Crystal; Symmetry; Theory; Cohesive energy [eV per atom]; observed
BaSO4; Pnma; DFT-r2SCAN; 5.18; cohesive energy 2929 kJ/mol (298.15 K, enthalpy of atomisation at 298 K)
α-sodium trioxovanadate(V); -; DFT-r2SCAN; 5.35; -
γ′-trinickel aluminide; Pm-3m, no. 221; DFT-r2SCAN; 4.80; cohesive energy 4.62 eV per atom (L1_2)
BaCuSeF; P4/nmm, no. 129; DFT-r2SCAN; 4.58; -
RhGa3; P42/mnm, no. 136; r²SCAN+rVV10; 4.15; -
rock salt calcium monotelluride; Fm-3m, no. 225; r²SCAN+rVV10; 4.29; cohesive energy 662 kJ/mol (heats of formation)